Computed values

Calculations on a Ga atom (neighbours O at 1.85, 1.86 and 1.86 Å; H at 1.58 Å; nearest metal Zn at 2.89 Å; 1.58 Å from the defect) at interstitial H (charge -1; as H on metal; nearest metals Ga at 1.6 Å, Zn at 2.1 Å, Zn at 3.0 Å, In at 3.2 Å and Zn at 3.3 Å) in amorphous In-Ga-Zn oxide (In:Ga:Zn = 1:1:2) with LAK on r2SCAN geometries (remark: such values missed their lab check; a learned potential made the glass; usually not the lowest form at this charge; includes a lasting rearrangement of the glass) yield a quadrupole interaction constant C_Q of the ⁷¹Ga nucleus of -16.0 MHz and an EFG tensor asymmetry of 0.32.
Calculations on the reaction In* + 3 F* + 2 SiBr4(g) → In vacancy + InFBr2(g) + 2 SiFBr3(g) at a top In atom (originally bonded to 3 O and 3 F) on fluorinated bixbyite In₂O₃(111), F areal density 3.4 × 10¹⁴ cm⁻² (1.78 nm² cell) with rev-vdW-DF2//r2SCAN+rVV10 (remark: r2SCAN+rVV10 missed its lab check on which materials etch) yield a ΔE_overall per atom removed of 2.93 eV.
With transition-state theory on HSE06-D3(BJ)//r2SCAN+rVV10, we obtain for the reaction N-H* + MoCl5 → N-MoCl4* + HCl at a full inhibitor layer of acetic acid (bound by AcOH + NH2* → C2H3O2* + NH3; 4.3 per nm²), less one molecule per cell, on amorphous Si₃N₄ with surface densities of 4.3 NH₂ and 4.3 NH per nm² (1.16 nm² cell, gas at 10 Pa) (remark: not checked against measurements; a higher saddle may lie on the way; from a constrained structure, not a true saddle; its edge-sharing tetrahedra may be unusually reactive; one patch of a glass that a learned potential made; the by-product is still bonded; the slab has a lower form; with estimated vibrations) a log10 of the net turnover frequency in s⁻¹ at 250 °C, neglecting competing reactions of 4.1, a log10 of the net turnover frequency in s⁻¹ at 400 °C, neglecting competing reactions of 4.1 and a log10 of the net turnover frequency in s⁻¹ at 550 °C, neglecting competing reactions of 3.9.
With RPBE on rescaled r2SCAN geometries, we obtain for a free-standing (111) nanofilm (thickness 0.74 nm) of cubic NiAl (space group Pm3̄m) (9 atomic layers, both faces Al-terminated, with 7.1 O atoms/nm² adsorbed in an ordered layer on the top face, 300 K, current along [10-1]) (remark: not checked against measurements) a conductance per unit width in the ballistic limit of 4.57 G₀/nm, a G_ballistic/A of 0.468 ×10¹⁵ S/m², a ballistic conductance per unit area normalised by its bulk value of 0.469, a conductivity relative to bulk at the same constant relaxation time of 0.355 and a ballistic conductance relative to the clean film along the same crystal direction of 0.460.
Calculations on the reaction aniline → NHPh* + H* (by N-H scission) on amorphous WO₃ with 4.1 OH/nm² (model of the native oxide on W) (1.46 nm² cell, gas at 10 Pa) with transition-state theory on optB88-vdW//r2SCAN+rVV10 (remark: r2SCAN+rVV10 missed its lab check on sticking probabilities; one patch of a glass that a learned potential made; the product can fall back, so it assumes a further step that takes 1 s; with estimated vibrations) yield a log10 of the net turnover frequency in s⁻¹ at 150 °C, neglecting competing reactions of -8.5, a log10 of the net turnover frequency in s⁻¹ at 250 °C, neglecting competing reactions of -9.3, a log10 of the net turnover frequency in s⁻¹ at 350 °C, neglecting competing reactions of -10.0 and a log10 of the net turnover frequency in s⁻¹ at 450 °C, neglecting competing reactions of -10.5.
With ωB97M-V//PBE0-D3(BJ), we obtain for the gas-phase reaction Ir(C5Me5)(cod) + H2 → IrH(cod) + C5Me5H (cod: 1,5-cyclooctadiene) (remark: not checked against measurements) a ΔH_rxn at 298 K of 259.8 kJ mol⁻¹, a G(products) − G(reactants) at 298 K and 1 bar of 235 kJ mol⁻¹, a G(products) − G(reactants) at 500 K and 1 bar of 217 kJ mol⁻¹ and a G(products) − G(reactants) at 700 K and 1 bar of 201 kJ mol⁻¹.
With ωB97M-V//r2SCAN+rVV10, we obtain for the reaction [C6H5N]H* + Hf(NMe2)4 → [C6H5N]Hf(NMe2)3* + HNMe2 (Hf(NMe2)4 = tetrakis(dimethylamido)hafnium) at a full inhibitor layer of aniline (bound by aniline + OH* → C6H6N* + H2O; 4.5 per nm²) on amorphous Al2O3 with 7.2 OH per nm² (1.11 nm² cell) (remark: not checked against measurements; from a constrained structure, not a true saddle; one patch of a glass that a learned potential made; the slab has a lower form) an apparent activation energy relative to the separated reactants of 4.09 eV and an activation barrier from the adsorbed state of 4.92 eV.
With scalar-relativistic PBE0, we obtain for the Ir + Au system (two neutral atoms in free space) (lowest electronic state found, classical scattering by the repulsive part of the potential, by centre-of-mass energy) (remark: not checked against measurements) a momentum-transfer cross section at 100 eV of 5.63 Å², a momentum-transfer cross section at 300 eV of 3.78 Å², a momentum-transfer cross section at 1000 eV of 2.28 Å² and a momentum-transfer cross section at 3000 eV of 1.34 Å².
Calculations on the (31-43) twin boundary in WC-type WC with r²SCAN (remark: not checked against measurements) yield a separation work with plain, relaxed crystal surfaces as the final state of 5.01 J/m2 and a work of separation of the perfect crystal along the grain boundary planes of 8.62 J/m2.
With PBEsol + a wind-force scattering model, we obtain for the exchange of a host Al atom with a neighboring Al vacancy in monoclinic Al₈Mo₃ (space group C2/m) (2.65 Å jump with fractional vector -0.04, -0.5, 0.18, from the 4i Al site whose nearest neighbor is Al at 2.65 Å to an equivalent one, cell with β = 101°) (remark: the same calculation in r2SCAN missed its lab check; the scattering model may not suit this case; may be far off, as the crystal has few carriers; the calculated sign isn't robust; its sign is often wrong in transition metals) an electron-wind coefficient K = Z*_wind ρ for current along the jump (negative for a push along the electron flow) of -379 μΩ·cm.
Calculations on the gas-phase dissociation TaCl3(OMe)⁺ → TaCl3 + OCH3⁺ (rearranged) with ωB97M-V//ωB97X-D3(BJ) (remark: not checked against measurements; a ground state's spin is unsure; spin-contaminated) yield an energy change on dissociation at 0 K of 5.07 eV.
With r2SCAN-D4//ωB97X-D3(BJ), we obtain for the gas-phase abstraction WH2Cp2 + OH → WHCp2 + H2O (remark: the same calculation in ωB97M-V missed its lab check on transition metals' reaction enthalpies; strong spin-orbit coupling is left out) a ΔrH(298 K) of -177.4 kJ mol⁻¹.
With r2SCAN molecular dynamics, we obtain for one impact of a neutral 5 eV Cl atom on bare Mo(110) (incident along the normal, aimed at a point 0.1 Å from the highest Mo atom, on a line that passes 0.10 Å from Mo at the top and 1.47 Å from Mo 2.1 Å below the top, slab at 0 K, depths below the host's highest atom, negative above it) (remark: one trajectory, not a mean) a kinetic energy (KE) of the bombarding particle after 69.9 fs of 2.14 eV and a kinetic energy (KE) of the bombarding particle after 89.8 fs of 1.50 eV.
Calculations on Dy-doped α-PbO₂-type TiO₂ (2 Dy_Ti + 1 V_O per 16 f.u.) (lowest arrangement found, stress-free) with r2SCAN+rVV10 (remark: this method missed its lab check; the rutile cell is partly reconstructed; the rutile cell can't hold a distortion that may lower it; the α-PbO2-type cell is partly reconstructed; these methods wrongly put other TiO2 phases below rutile; the α-PbO2-type cell's phonons weren't tested) yield an energy relative to rutile of -61.5 meV per formula unit.
Calculations on interstitial Mo in monoclinic HfO2 (space group P21/c) (net spin 1 μB at charge -3 and 0 μB at charge -4) with HSE06 (remark: one charge is never the lowest (negative U); such values missed their lab check) yield a Franck–Condon shift dFC in charge state -3, from the geometry of charge state -4 of 0.96 eV, an electron–phonon coupling strength (Huang–Rhys factor) in charge state -3, from the geometry of charge state -4 of 43, an effective vibrational quantum ħΩ at charge -3 along the generalized coordinate Q between charge states -3 and -4 of 17 meV, a Franck–Condon shift dFC in charge state -4, from the geometry of charge state -3 of 1.01 eV, an electron–phonon coupling strength (Huang–Rhys factor) in charge state -4, from the geometry of charge state -3 of 46 and an effective vibrational quantum ħΩ at charge -4 along the generalized coordinate Q between charge states -3 and -4 of 17 meV.
With B2GP-PLYP-D3(BJ)//ωB97X-D3(BJ), we obtain for gaseous RuCl2(OH) (name: dichloro(hydroxo)ruthenium) (remark: not checked against measurements; a ground state's spin is unsure) a first vertical ionization energy of 9.32 eV, an adiabatic ionization potential of 8.91 eV, an E(neutral) − E(anion) with both at the neutral equilibrium geometry of 2.49 eV and an EA (adiabatic) of 2.99 eV.
With RPBE//r2SCAN+rVV10, we obtain for the etch step (*Si)3Si• + SF4(g) → (*Si)3SiF + SF3(g) (the dangling bond taking F from SF4) on H-terminated Si(111) (one H per surface Si atom) (1.15 nm² cell) (remark: not checked against measurements; a structure isn't fully relaxed) a ΔE_rxn with reactants and products at infinite separation of -1.75 eV and an E_des of the gaseous product of -0.08 eV.
Calculations on SiFN(CH₃)₂(ads) → N(CH₃)₂(ads) + SiF(ads) on C54-phase TiSi₂(111) with Si termination with r2SCAN+rVV10//rev-vdW-DF2 (remark: the same calculation in rev-vdW-DF2 missed its lab check) yield an activation energy from the adsorbed reactant of 0.58 eV.
Calculations on gaseous Ge(vinyl)3 (name: trivinylgermanium) with ωB97X-D3(BJ) yield an energy of zero-point vibrations of 3.464 eV.
Calculations on the gas-phase electron-impact dissociative ionization Fe(CO)₄(PH₃) + e⁻ → PH₃⁺ + Fe(CO)₄ + 2e⁻ with ωB97M-V//ωB97X-D3(BJ) (remark: not checked against measurements; the double hybrid and the other functionals disagree; a ground state's spin is unsure) yield a 0 K thermochemical threshold energy of 10.98 eV.
With PBEsol on r2SCAN geometries, we obtain for an extra Rh atom in amorphous Ru50Zr50 (relaxed from the largest voids, mean over sites) (remark: not checked against measurements; a learned potential made the glass) an E_sol (ref. bulk Rh) of -0.75 eV and a solution energy at the saddle point of the lowest-barrier hop, relative to bulk Rh of 0.32 eV.
Calculations on a free-standing (100) film of 8 cation layers cut from rock salt (Fm-3m) MgO (2×2 cell, with 4 H2O taken up on each face per 35 Å² cell) with r2SCAN on r2SCAN+rVV10 geometries (remark: not checked against measurements; sensitive to the arrangement of H) yield a magnitude of the vacuum potential step across the slab of 0.00 eV.
With rev-vdW-DF2, we obtain for the surface reaction Mo(NH₂)Cl₂(ads) → Mo(NH)Cl₂(ads) + H(ads) on the Mo/N-terminated (001) plane of β-Mo₂N a N-H bond length in the transition state (breaking bond) of 1.43 Å, a rigid-slab imaginary frequency at the first-order saddle point, given as a positive number of 1288 1/cm, a net Bader charge on the adsorbate in the activated complex of -0.89 e and a change in forward activation energy on including zero-point energy of -0.24 eV.
Calculations on Al-vacancy-assisted migration of Al-site Zn in fcc Al (path: the lowest for long-range travel) with RPBE yield an activation barrier for hopping of 0.57 eV.